Relaxed structures from a DFT study of a Mo vacancy near the interface of amorphous SiO2 on monolayer MoS2

They can include metastable forms and reference structures, such as a clean host or a free molecule. Learned potentials proposed many of the starting structures, and made any amorphous part.

A periodic cell (H8Mo15O86S32Si41, charge -3, net moment 1 μB), relaxed in r2SCAN+rVV10:
182
Lattice="12.6898 0 0 0 10.9897 0 0 0 22.2049" pbc="T T T"
S 1.936 2.751 1.448
S 3.621 5.679 1.37
S 0.358 0.067 1.528
S 3.519 0.071 1.495
S 6.717 0.157 1.501
S 9.889 0.177 1.536
S 5.113 2.875 1.456
S 8.321 2.909 1.515
S 6.733 5.651 1.485
S 5.15 8.396 1.48
S 8.306 8.422 1.52
S 11.532 2.961 1.595
S 9.888 5.669 1.592
S 1.904 8.277 1.603
S 11.44 8.378 1.582
S 0.4 5.606 1.814
Mo 3.535 1.94 3.006
Mo 6.704 1.992 3.045
Mo 5.108 4.718 2.984
Mo 3.599 7.407 3.03
Mo 6.719 7.485 3.046
Mo 5.13 10.212 3.046
Mo 0.443 1.903 3.068
Mo 9.895 2.005 3.09
Mo 8.268 4.737 3.078
Mo 9.832 7.509 3.131
Mo 1.95 10.156 3.086
Mo 8.284 10.244 3.081
Mo 11.444 10.219 3.104
Mo 11.423 4.799 3.2
Mo 0.271 7.465 3.2
S 3.467 5.589 4.447
S 1.95 2.863 4.533
S 0.381 0.092 4.647
S 3.543 0.129 4.6
S 6.682 0.174 4.614
S 9.862 0.181 4.64
S 5.08 2.908 4.568
S 8.276 2.902 4.627
S 11.537 2.888 4.639
S 6.65 5.635 4.589
S 1.99 8.31 4.646
S 5.13 8.382 4.584
S 9.763 5.672 4.688
S 8.237 8.423 4.651
S 11.387 8.447 4.702
S 0.146 5.753 4.899
H 10.955 0.993 6.516
H 4.856 8.987 6.626
H 11.708 6.379 6.716
O 11.121 1.173 7.452
H 10.3 8.119 7.539
O 11.216 6.547 7.572
O 4.704 9.254 7.553
O 11.027 3.889 7.713
O 9.779 8.932 7.673
O 0.706 2.66 7.889
O 7.319 9.837 8.002
Si 11.763 2.501 8.057
Si 5.776 10.021 8.447
Si 10.98 5.277 8.535
O 5.383 0.6 8.616
Si 8.542 9.01 8.671
O 3.227 2.139 8.813
Si 1.668 2.321 9.146
O 9.514 5.388 9.236
O 8.015 7.553 9.169
Si 4.673 1.764 9.446
O 5.657 3.038 9.465
O 6.779 5.306 9.491
O 11.566 2.271 9.691
O 12.147 5.207 9.68
O 1.098 0.918 9.801
Si 8.164 6.091 9.781
O 5.702 9.396 9.951
O 8.942 9.774 10.051
O 1.463 3.496 10.277
Si 5.69 4.421 10.279
O 4.197 5.027 10.287
O 1.827 6.08 10.425
Si 12.306 1.068 10.469
O 11.383 10.731 10.463
Si 0.728 4.898 10.607
O 3.972 7.549 10.717
O 4.494 1.431 11.033
Si 3.311 6.134 11.042
Si 9.855 10.655 10.996
O 9.248 1.183 11.104
Si 4.718 8.898 11.095
O 8.236 6.03 11.412
O 3.571 10.009 11.391
O 6.029 4.296 11.877
O 12.603 1.457 12.027
O 10.693 5.945 11.963
Si 3.877 0.43 12.125
O 9.281 3.62 12.175
O 0.332 4.98 12.208
Si 8.758 2.092 12.346
Si 9.283 5.248 12.341
O 7.132 2.067 12.412
O 5.628 8.698 12.435
O 0.892 10.039 12.528
O 9.841 10.036 12.513
O 2.523 1.087 12.71
O 3.249 5.902 12.665
O 12.664 7.585 12.722
Si 12.033 6.1 12.844
Si 0.985 0.632 12.903
Si 6.229 3.238 13.069
O 4.948 0.077 13.302
Si 0.833 8.726 13.462
Si 5.929 9.805 13.582
O 7.457 10.298 13.598
O 9.239 1.295 13.697
O 4.828 2.746 13.727
O 2.34 8.156 13.714
Si 9.023 10.662 13.773
O 9.034 5.567 13.9
Si 2.933 6.678 14.048
O 7.074 3.833 14.331
O 0.575 0.83 14.446
O 11.585 5.95 14.4
O 4.325 6.799 14.885
O 0.192 9.226 14.883
O 1.805 5.953 14.986
Si 10.088 6.011 15.039
O 5.621 9.126 15.008
O 9.57 10.058 15.153
Si 4.261 2.796 15.253
O 3.007 3.779 15.286
O 9.533 7.454 15.512
Si 0.456 10.673 15.584
O 3.796 1.341 15.766
Si 6.976 3.622 15.939
Si 4.97 7.917 15.859
Si 2.024 4.772 16.087
O 5.405 3.384 16.243
O 10.123 4.957 16.259
Si 9.414 8.885 16.256
O 7.807 2.304 16.414
O 1.865 10.618 16.363
O 11.996 0.165 16.564
O 0.716 3.91 16.553
O 7.583 4.875 16.773
O 3.799 8.553 16.773
O 6.121 7.341 16.861
Si 2.87 0.748 16.955
O 7.992 9.121 17.024
O 10.647 8.926 17.27
O 2.69 5.359 17.446
Si 9.064 4.886 17.487
O 9.816 1.079 17.577
O 2.04 1.927 17.668
Si 8.581 2.072 17.839
Si 11.362 0.788 17.907
Si 0.823 2.979 17.913
Si 6.856 8.353 17.928
O 3.802 10.959 18.009
O 12.162 2.16 18.247
Si 4.003 9.357 18.176
O 9.193 3.505 18.307
O 9.389 6.152 18.395
O 5.606 9.229 18.532
O 0.159 8.498 18.603
Si 11.328 9.047 18.737
H 7.009 0.801 18.891
O 7.589 1.557 18.992
Si 2.304 5.211 19.046
O 1.229 3.974 19.113
O 11.422 10.648 19.069
O 7.641 7.791 19.206
O 2.868 8.786 19.162
O 1.572 6.543 19.56
Si 9.084 7.155 19.645
Si 1.416 8.151 19.606
O 10.316 8.233 19.716
O 3.664 4.917 19.841
H 3.714 5.056 20.8
O 8.847 6.345 20.979
O 0.925 8.752 20.992
H 9.401 6.25 21.774
H 1.35 8.579 21.861

A periodic cell (H8Mo15O86S32Si41, charge -3, net moment 1 μB), relaxed in r2SCAN+rVV10:
182
Lattice="12.6898 0 0 0 10.9897 0 0 0 22.2049" pbc="T T T"
S 1.856 2.795 1.423
S 0.252 0.018 1.475
S 3.479 0.021 1.463
S 5.053 2.903 1.524
S 3.508 5.613 1.529
S 6.666 5.648 1.55
S 6.64 0.141 1.557
S 9.797 0.142 1.574
S 8.219 2.884 1.568
S 11.378 2.93 1.56
S 9.79 5.657 1.613
S 1.859 8.286 1.616
S 5.058 8.345 1.56
S 11.373 8.345 1.595
S 8.224 8.402 1.573
S 0.264 5.616 1.678
Mo 0.275 1.834 2.986
Mo 3.464 1.842 2.976
Mo 6.617 1.974 3.107
Mo 9.81 1.979 3.118
Mo 8.202 4.718 3.129
Mo 5.065 4.76 3.081
Mo 3.467 7.432 3.127
Mo 6.655 7.463 3.119
Mo 1.875 10.173 3.082
Mo 5.051 10.191 3.089
Mo 8.207 10.222 3.132
Mo 11.381 10.188 3.114
Mo 11.363 4.772 3.155
Mo 0.257 7.462 3.189
Mo 9.776 7.486 3.16
S 1.875 3.588 3.313
S 0.324 0.136 4.644
S 3.434 0.142 4.631
S 4.94 2.891 4.604
S 11.494 2.877 4.623
S 5.048 8.375 4.646
S 6.6 0.151 4.668
S 9.81 0.15 4.669
S 8.205 2.877 4.679
S 3.515 5.624 4.673
S 6.626 5.633 4.673
S 9.75 5.639 4.7
S 1.892 8.359 4.679
S 8.192 8.402 4.703
S 11.365 8.407 4.713
S 0.173 5.671 4.817
H 10.967 0.981 6.513
H 11.735 6.356 6.689
H 4.846 8.948 6.668
O 11.147 1.162 7.446
O 11.256 6.535 7.546
H 10.328 8.123 7.506
O 4.72 9.228 7.598
O 11.065 3.881 7.698
O 9.815 8.935 7.668
O 0.742 2.642 7.864
Si 11.796 2.49 8.042
O 7.347 9.828 7.996
Si 11.016 5.27 8.516
Si 5.807 10.013 8.456
O 5.415 0.594 8.606
Si 8.574 9.004 8.66
O 3.259 2.134 8.795
Si 1.7 2.315 9.13
O 9.551 5.383 9.218
O 8.049 7.546 9.156
Si 4.704 1.758 9.433
O 5.688 3.031 9.454
O 6.816 5.296 9.476
O 11.606 2.268 9.678
O 12.181 5.207 9.664
O 1.132 0.914 9.791
Si 8.199 6.083 9.764
O 5.755 9.412 9.973
O 8.975 9.768 10.042
O 1.495 3.495 10.253
Si 5.723 4.416 10.263
O 4.231 5.024 10.271
O 1.863 6.08 10.409
Si 12.339 1.064 10.458
O 11.415 10.729 10.453
Si 0.763 4.899 10.588
O 4.014 7.547 10.696
O 4.518 1.426 11.019
Si 3.348 6.135 11.024
Si 9.887 10.65 10.985
O 9.28 1.178 11.093
Si 4.754 8.895 11.094
O 8.271 6.021 11.396
O 3.601 10.001 11.386
O 6.06 4.292 11.863
O 10.727 5.936 11.95
O 12.636 1.456 12.015
Si 3.908 0.425 12.114
O 9.313 3.613 12.165
O 0.368 4.977 12.191
Si 8.788 2.086 12.334
Si 9.316 5.241 12.328
O 7.162 2.062 12.399
O 5.648 8.685 12.444
O 0.919 10.036 12.516
O 9.873 10.032 12.503
O 3.286 5.906 12.648
O 2.555 1.081 12.704
O 0.004 7.581 12.709
Si 12.066 6.093 12.83
Si 1.016 0.629 12.892
Si 6.259 3.234 13.055
O 4.982 0.076 13.29
Si 0.861 8.723 13.449
Si 5.958 9.8 13.579
O 7.487 10.287 13.589
O 9.267 1.288 13.686
O 4.858 2.742 13.714
O 2.369 8.155 13.701
Si 9.053 10.655 13.762
O 9.067 5.562 13.887
Si 2.965 6.679 14.032
O 7.104 3.831 14.316
O 0.602 0.827 14.435
O 11.618 5.943 14.387
O 4.354 6.8 14.874
O 0.22 9.222 14.87
O 1.836 5.949 14.966
Si 10.121 6.007 15.025
O 5.646 9.133 15.009
O 9.602 10.054 15.143
Si 4.291 2.792 15.239
O 3.037 3.775 15.274
O 9.566 7.45 15.497
Si 0.482 10.669 15.571
O 3.824 1.337 15.755
Si 7.006 3.62 15.924
Si 4.996 7.917 15.852
Si 2.051 4.769 16.068
O 5.436 3.379 16.23
O 10.154 4.957 16.249
Si 9.445 8.88 16.245
O 7.839 2.302 16.398
O 1.89 10.617 16.353
O 12.019 0.16 16.549
O 0.743 3.906 16.532
O 7.612 4.872 16.759
O 3.823 8.548 16.767
Si 2.896 0.745 16.943
O 6.146 7.339 16.852
O 8.022 9.116 17.011
O 10.677 8.92 17.261
O 2.711 5.358 17.43
Si 9.092 4.885 17.475
O 9.84 1.072 17.57
O 2.067 1.927 17.656
Si 8.608 2.07 17.825
Si 11.387 0.781 17.893
Si 0.846 2.976 17.892
Si 6.884 8.352 17.917
O 3.826 10.957 17.999
O 12.187 2.155 18.229
Si 4.029 9.355 18.167
O 9.221 3.502 18.293
O 9.412 6.149 18.386
O 5.634 9.231 18.519
O 0.187 8.491 18.596
Si 11.356 9.04 18.729
H 7.054 0.785 18.887
O 7.61 1.561 18.976
Si 2.323 5.207 19.027
O 1.245 3.972 19.095
O 11.453 10.643 19.056
O 7.668 7.792 19.197
O 2.897 8.785 19.156
O 1.606 6.541 19.555
Si 9.109 7.152 19.638
Si 1.445 8.149 19.601
O 10.342 8.23 19.707
O 3.682 4.893 19.823
H 3.729 5.031 20.78
O 8.869 6.337 20.967
O 0.954 8.752 20.985
H 9.39 6.257 21.787
H 1.36 8.572 21.863

A periodic cell (H8Mo15O86S32Si41, charge -3, net moment 1 μB), relaxed in r2SCAN+rVV10:
182
Lattice="12.6898 0 0 0 10.9897 0 0 0 22.2049" pbc="T T T"
S 0.301 0.115 1.529
S 3.451 0.107 1.507
S 6.649 0.141 1.538
S 5.079 2.881 1.505
S 8.237 2.893 1.539
S 6.68 5.648 1.514
S 3.569 5.654 1.461
S 5.087 8.391 1.509
S 8.242 8.407 1.536
S 9.82 0.145 1.561
S 11.389 2.918 1.566
S 9.819 5.653 1.595
S 1.859 8.306 1.626
S 11.379 8.382 1.573
S 0.265 5.638 1.692
S 1.887 3.254 2.055
Mo 0.206 1.894 3.11
Mo 3.565 1.898 3.077
Mo 6.648 1.978 3.087
Mo 9.805 1.984 3.108
Mo 5.109 4.71 3.051
Mo 8.215 4.734 3.1
Mo 3.545 7.429 3.069
Mo 6.665 7.477 3.077
Mo 9.786 7.497 3.132
Mo 1.885 10.203 3.111
Mo 5.052 10.207 3.079
Mo 8.221 10.219 3.105
Mo 11.404 10.208 3.117
Mo 11.341 4.721 3.17
Mo 0.208 7.452 3.169
S 1.879 3.277 4.097
S 6.625 0.147 4.643
S 5.066 2.905 4.639
S 3.508 5.628 4.561
S 6.636 5.644 4.637
S 1.911 8.317 4.638
S 5.078 8.381 4.619
S 0.315 0.117 4.696
S 3.472 0.127 4.671
S 9.805 0.148 4.653
S 8.213 2.893 4.659
S 11.387 2.878 4.681
S 9.742 5.653 4.686
S 8.197 8.401 4.671
S 11.352 8.418 4.701
S 0.145 5.695 4.814
H 10.944 0.967 6.54
H 11.715 6.356 6.678
H 4.851 8.96 6.659
O 11.122 1.161 7.471
O 11.245 6.538 7.54
H 10.317 8.116 7.51
O 4.726 9.219 7.593
O 11.052 3.884 7.711
O 9.804 8.93 7.666
O 0.725 2.638 7.861
O 7.344 9.839 8.001
Si 11.778 2.491 8.053
Si 11.007 5.279 8.518
Si 5.802 10.018 8.454
O 5.399 0.597 8.596
Si 8.567 9.008 8.663
O 3.248 2.142 8.787
Si 1.689 2.32 9.127
O 9.543 5.396 9.222
O 8.034 7.554 9.163
Si 4.692 1.762 9.427
O 5.678 3.033 9.453
O 6.809 5.298 9.479
O 11.601 2.278 9.691
O 12.176 5.223 9.662
O 1.127 0.922 9.795
Si 8.189 6.09 9.769
O 5.744 9.422 9.971
O 8.976 9.771 10.043
O 1.486 3.506 10.245
Si 5.716 4.417 10.265
O 4.224 5.025 10.275
O 1.859 6.089 10.41
Si 12.336 1.071 10.467
O 11.413 10.735 10.461
Si 0.757 4.909 10.586
O 4.017 7.548 10.698
O 4.504 1.426 11.012
Si 3.344 6.139 11.027
Si 9.884 10.655 10.989
O 9.275 1.182 11.095
Si 4.75 8.899 11.096
O 8.262 6.027 11.4
O 3.593 10 11.393
O 6.055 4.292 11.864
O 12.635 1.464 12.023
O 10.72 5.941 11.951
Si 3.902 0.427 12.114
O 9.307 3.618 12.167
O 0.362 4.985 12.188
Si 8.783 2.091 12.337
Si 9.309 5.247 12.331
O 7.158 2.065 12.402
O 5.649 8.692 12.443
O 0.914 10.042 12.522
O 9.868 10.036 12.506
O 2.552 1.084 12.71
O 3.28 5.91 12.651
O 12.687 7.588 12.711
Si 12.061 6.099 12.829
Si 1.013 0.634 12.9
Si 6.256 3.237 13.058
O 4.981 0.083 13.287
Si 0.855 8.728 13.454
Si 5.955 9.807 13.58
O 7.485 10.293 13.596
O 9.264 1.294 13.689
O 4.854 2.747 13.717
O 2.362 8.158 13.705
Si 9.05 10.661 13.767
O 9.062 5.57 13.889
Si 2.96 6.683 14.036
O 7.102 3.834 14.319
O 0.599 0.832 14.442
O 11.615 5.946 14.386
O 4.351 6.805 14.875
O 0.215 9.227 14.876
O 1.834 5.952 14.971
Si 10.118 6.012 15.027
O 5.637 9.14 15.009
O 9.601 10.061 15.147
Si 4.29 2.796 15.243
O 3.035 3.777 15.28
O 9.568 7.457 15.5
Si 0.481 10.673 15.578
O 3.826 1.34 15.758
Si 7.006 3.625 15.927
Si 4.993 7.921 15.854
Si 2.052 4.773 16.075
O 5.435 3.384 16.232
O 10.152 4.96 16.248
Si 9.445 8.886 16.249
O 7.839 2.309 16.403
O 1.893 10.618 16.353
O 0.743 3.912 16.544
O 12.024 0.166 16.561
O 7.61 4.879 16.76
O 3.82 8.549 16.772
Si 2.898 0.747 16.945
O 6.146 7.344 16.851
O 8.02 9.12 17.014
O 10.675 8.928 17.266
O 2.715 5.365 17.434
Si 9.091 4.892 17.476
O 9.844 1.083 17.572
O 2.068 1.928 17.658
Si 8.609 2.078 17.83
Si 11.389 0.79 17.902
Si 0.852 2.98 17.901
Si 6.883 8.355 17.919
O 3.826 10.958 18.002
O 12.192 2.161 18.242
Si 4.028 9.357 18.172
O 9.219 3.511 18.297
O 9.414 6.16 18.381
O 5.632 9.231 18.523
O 0.185 8.501 18.603
Si 11.353 9.048 18.735
H 7.064 0.786 18.898
O 7.613 1.568 18.981
Si 2.33 5.217 19.033
O 1.262 3.973 19.104
O 11.447 10.65 19.065
O 7.666 7.794 19.199
O 2.895 8.789 19.162
O 1.599 6.546 19.555
Si 9.108 7.155 19.64
Si 1.442 8.155 19.607
O 10.339 8.235 19.711
O 3.691 4.92 19.83
H 3.751 5.092 20.782
O 8.868 6.334 20.963
O 0.954 8.755 20.992
H 9.397 6.236 21.778
H 1.361 8.58 21.872

A periodic cell (H8Mo15O86S32Si41, charge -3, net moment 1 μB), relaxed in r2SCAN+rVV10:
182
Lattice="12.6898 0 0 0 10.9897 0 0 0 22.2049" pbc="T T T"
S 7.095 5.817 1.336
S 3.793 5.865 1.258
S 3.732 0.07 1.427
S 0.599 0.258 1.529
S 6.909 0.259 1.473
S 10.122 0.294 1.516
S 8.513 3.016 1.471
S 5.36 8.431 1.475
S 8.58 8.557 1.465
S 2.272 3.026 1.572
S 5.246 3.056 1.569
S 11.733 3.068 1.559
S 10.198 5.787 1.557
S 2.1 8.405 1.607
S 11.693 8.517 1.563
S 0.654 5.709 1.824
Mo 3.757 1.797 3.03
Mo 6.921 2.096 3.018
Mo 3.75 4.422 3.007
Mo 8.533 4.869 2.996
Mo 3.758 7.503 3.047
Mo 7.006 7.573 2.973
Mo 5.336 10.26 3.023
Mo 8.503 10.357 3.04
Mo 0.601 2.09 3.074
Mo 10.101 2.132 3.06
Mo 10.092 7.634 3.093
Mo 2.171 10.265 3.088
Mo 11.691 10.359 3.09
Mo 11.671 4.879 3.195
Mo 0.494 7.58 3.201
S 6.888 5.721 4.402
S 2.278 3.076 4.486
S 5.231 3.054 4.474
S 5.391 8.411 4.535
S 0.613 0.271 4.639
S 6.891 0.274 4.579
S 10.072 0.298 4.595
S 8.464 3.041 4.58
S 11.711 2.988 4.648
S 10.005 5.786 4.641
S 2.177 8.443 4.649
S 8.478 8.537 4.601
S 3.776 0.101 4.665
S 11.613 8.58 4.697
S 3.695 5.849 4.762
S 0.379 5.849 4.891
H 10.869 0.958 6.5
H 4.915 8.934 6.595
H 11.752 6.392 6.789
O 11.092 1.141 7.429
O 4.709 9.189 7.514
O 11.219 6.521 7.615
H 10.278 8.084 7.584
O 10.994 3.856 7.709
O 9.754 8.893 7.723
O 0.668 2.624 7.898
O 7.296 9.807 8.031
Si 11.723 2.462 8.052
Si 5.741 9.969 8.446
Si 10.946 5.233 8.549
O 5.322 0.54 8.616
Si 8.502 8.959 8.703
O 3.175 2.086 8.827
Si 1.618 2.268 9.161
O 9.47 5.353 9.224
O 7.954 7.5 9.17
Si 4.622 1.704 9.455
O 5.608 2.975 9.475
O 6.734 5.242 9.49
O 11.513 2.219 9.684
O 12.092 5.136 9.711
O 1.039 0.861 9.799
Si 8.113 6.036 9.778
O 5.64 9.336 9.944
O 8.888 9.694 10.104
O 1.41 3.43 10.305
Si 5.641 4.363 10.28
O 4.147 4.971 10.283
O 1.769 6.014 10.437
Si 12.246 1.016 10.466
O 11.323 10.678 10.466
Si 0.674 4.832 10.635
O 3.906 7.493 10.695
O 4.442 1.366 11.041
Si 3.259 6.077 11.039
Si 9.806 10.594 11.026
O 9.189 1.118 11.126
Si 4.654 8.839 11.085
O 8.186 5.971 11.409
O 3.508 9.95 11.385
O 5.973 4.241 11.88
O 12.543 1.405 12.024
O 10.636 5.872 11.978
Si 3.816 0.366 12.129
O 9.213 3.556 12.183
O 0.278 4.922 12.236
Si 9.22 5.184 12.348
O 7.063 2.007 12.416
Si 8.688 2.03 12.361
O 5.559 8.63 12.427
O 0.819 9.981 12.527
O 9.812 9.99 12.55
O 2.46 1.022 12.711
O 3.208 5.856 12.663
O 12.594 7.525 12.734
Si 0.92 0.575 12.902
Si 11.969 6.037 12.867
Si 6.159 3.178 13.071
O 4.881 0.004 13.309
Si 0.764 8.671 13.464
Si 5.871 9.733 13.574
O 7.397 10.231 13.567
O 9.161 1.239 13.719
O 4.751 2.685 13.717
O 2.274 8.106 13.708
Si 8.956 10.604 13.791
O 8.961 5.502 13.906
Si 2.866 6.629 14.042
O 6.995 3.77 14.339
O 0.507 0.774 14.445
O 11.507 5.896 14.421
O 4.245 6.746 14.901
O 0.123 9.171 14.885
O 1.72 5.898 14.953
O 5.588 9.047 15.001
Si 10.004 5.957 15.051
Si 4.171 2.739 15.238
O 9.464 10.004 15.186
O 2.915 3.721 15.259
O 9.438 7.4 15.507
Si 0.367 10.621 15.585
O 3.697 1.285 15.751
Si 6.883 3.565 15.947
Si 4.899 7.868 15.865
Si 1.927 4.714 16.053
O 5.307 3.329 16.236
O 10.031 4.917 16.282
Si 9.328 8.817 16.278
O 7.707 2.247 16.433
O 1.762 10.576 16.391
O 11.886 0.109 16.542
O 0.617 3.852 16.519
O 7.485 4.82 16.778
O 3.727 8.541 16.751
O 6.024 7.289 16.894
Si 2.778 0.71 16.954
O 7.919 9.043 17.072
O 10.581 8.848 17.269
O 2.584 5.312 17.411
Si 8.961 4.844 17.504
O 9.719 1.027 17.587
O 1.959 1.901 17.659
Si 11.266 0.725 17.897
Si 8.487 2.023 17.855
Si 0.722 2.932 17.887
Si 6.759 8.3 17.965
O 3.715 10.932 18.011
O 12.074 2.096 18.228
Si 3.915 9.329 18.166
O 9.097 3.458 18.317
O 9.261 6.116 18.41
O 5.512 9.199 18.539
O 0.047 8.416 18.667
Si 11.216 8.977 18.758
H 6.946 0.735 18.932
O 7.501 1.512 19.015
Si 2.215 5.15 19.01
O 1.112 3.939 19.084
O 2.774 8.748 19.137
O 11.331 10.586 19.059
O 7.503 7.739 19.268
O 1.534 6.489 19.567
Si 1.344 8.092 19.621
Si 8.952 7.09 19.688
O 10.172 8.193 19.719
O 3.589 4.8 19.764
H 3.656 4.89 20.723
O 8.868 6.227 20.998
O 0.909 8.684 21.03
H 8.261 6.245 21.786
H 1.418 8.569 21.859

A periodic cell (H8Mo15O86S32Si41, charge -2), relaxed in r2SCAN+rVV10:
182
Lattice="12.6898 0 0 0 10.9897 0 0 0 22.2049" pbc="T T T"
S 4.02 0.101 1.447
S 7.2 0.178 1.447
S 11.931 2.839 1.448
S 4.126 5.707 1.433
S 5.669 8.417 1.443
S 0.816 0.072 1.462
S 10.359 0.123 1.46
S 2.385 2.755 1.464
S 5.524 2.934 1.477
S 8.756 2.897 1.464
S 10.418 5.61 1.47
S 7.254 5.657 1.455
S 11.96 8.33 1.456
S 2.467 8.37 1.452
S 8.83 8.393 1.467
S 1.232 5.388 2.008
Mo 0.782 1.885 3.018
Mo 3.923 1.914 3.001
Mo 7.157 2 3.008
Mo 10.342 1.956 3.015
Mo 11.9 4.613 3.04
Mo 8.804 4.727 3.024
Mo 5.626 4.822 2.998
Mo 10.406 7.441 3.031
Mo 0.888 7.535 3.027
Mo 4.069 7.524 2.995
Mo 7.247 7.483 3.007
Mo 2.439 10.179 3.015
Mo 5.641 10.233 3.001
Mo 8.774 10.225 3.016
Mo 11.934 10.153 3.02
S 1.247 5.386 4.049
S 5.517 2.941 4.529
S 4.119 5.706 4.535
S 5.66 8.413 4.545
S 0.825 0.069 4.577
S 4.026 0.11 4.559
S 10.356 0.12 4.557
S 7.186 0.179 4.57
S 2.396 2.745 4.559
S 11.936 2.822 4.598
S 8.745 2.888 4.57
S 10.399 5.617 4.602
S 7.235 5.659 4.569
S 11.974 8.341 4.609
S 2.481 8.37 4.588
S 8.807 8.387 4.568
H 10.924 0.933 6.508
H 4.956 8.966 6.579
H 10.851 6.336 6.714
O 11.015 1.171 7.442
O 4.636 9.363 7.405
O 10.886 3.877 7.715
O 10.946 6.521 7.669
H 10.237 8.209 7.718
O 9.689 9.01 7.763
O 0.579 2.671 7.911
O 7.213 9.832 8.043
Si 11.636 2.493 8.076
Si 5.656 10.03 8.441
Si 10.767 5.213 8.618
O 5.255 0.599 8.666
Si 8.427 9.016 8.745
O 3.084 2.126 8.863
Si 1.523 2.314 9.184
O 7.959 7.516 9.164
O 9.298 5.245 9.314
Si 4.54 1.767 9.491
O 5.504 3.057 9.483
O 6.572 5.357 9.533
O 11.413 2.264 9.7
O 11.96 5.195 9.72
O 0.937 0.907 9.808
Si 7.993 6.066 9.828
O 5.515 9.312 9.889
O 8.768 9.746 10.155
O 1.288 3.484 10.311
Si 5.506 4.433 10.314
O 4.005 5.018 10.313
O 1.635 6.068 10.45
Si 12.148 1.057 10.486
O 11.219 10.725 10.466
Si 0.547 4.883 10.65
O 3.762 7.548 10.724
O 9.1 1.177 11.148
O 4.381 1.441 11.078
Si 3.121 6.13 11.067
Si 4.546 8.883 11.075
Si 9.711 10.652 11.055
O 3.433 10.028 11.362
O 8.064 6.031 11.456
O 5.849 4.298 11.907
O 12.448 1.447 12.04
O 10.523 5.957 12.002
Si 3.737 0.425 12.143
O 9.124 3.619 12.2
O 0.15 4.965 12.245
O 6.971 2.073 12.429
Si 8.596 2.094 12.382
Si 9.118 5.245 12.378
O 5.479 8.691 12.397
O 0.735 10.034 12.543
O 9.748 10.055 12.577
O 2.374 1.082 12.702
O 3.075 5.907 12.687
O 12.51 7.576 12.764
Si 0.84 0.627 12.913
Si 11.865 6.098 12.886
Si 6.056 3.23 13.092
O 4.785 0.038 13.33
Si 0.676 8.73 13.491
O 7.318 10.296 13.534
Si 5.799 9.778 13.557
O 9.069 1.303 13.74
O 4.654 2.727 13.745
O 2.188 8.172 13.738
Si 8.869 10.667 13.803
O 8.864 5.548 13.937
Si 2.768 6.689 14.07
O 6.895 3.821 14.36
O 11.416 5.938 14.44
O 0.455 0.836 14.461
O 4.159 6.795 14.912
O 0.035 9.242 14.907
O 1.623 5.967 14.989
O 5.564 9.062 14.977
Si 9.917 5.995 15.073
O 9.357 10.056 15.2
Si 4.075 2.79 15.265
O 2.841 3.8 15.297
O 9.36 7.441 15.533
Si 0.276 10.694 15.605
O 3.574 1.341 15.766
Si 4.84 7.918 15.856
Si 6.793 3.606 15.966
Si 1.84 4.783 16.084
O 5.223 3.353 16.267
O 9.945 4.944 16.296
Si 9.259 8.865 16.287
O 11.772 0.209 16.524
O 7.63 2.295 16.451
O 1.641 10.644 16.462
O 0.538 3.914 16.554
O 3.68 8.64 16.721
O 7.394 4.864 16.798
O 5.946 7.34 16.908
Si 2.679 0.775 16.991
O 7.867 9.078 17.114
O 10.537 8.907 17.25
O 2.487 5.397 17.444
Si 8.874 4.88 17.512
O 9.627 1.075 17.65
O 1.885 1.973 17.713
Si 11.186 0.793 17.907
Si 8.391 2.073 17.883
Si 0.64 2.998 17.922
O 3.641 0.009 18.03
Si 6.686 8.344 17.978
Si 3.861 9.396 18.15
O 11.991 2.162 18.256
O 8.999 3.509 18.352
O 9.191 6.163 18.405
O 5.451 9.261 18.547
O 12.678 8.439 18.678
Si 11.169 9.035 18.736
H 6.759 0.847 18.876
O 7.387 1.556 19.029
Si 2.139 5.208 19.039
O 1.022 4.012 19.121
O 2.73 8.775 19.109
O 11.3 10.635 19.051
O 7.419 7.764 19.291
O 1.486 6.545 19.649
Si 1.301 8.151 19.614
Si 8.898 7.161 19.654
O 10.11 8.26 19.695
O 3.522 4.829 19.767
H 3.609 4.886 20.725
O 8.886 6.338 21.012
O 0.902 8.805 21.015
H 8.152 6.271 21.639
H 1.51 8.769 21.773
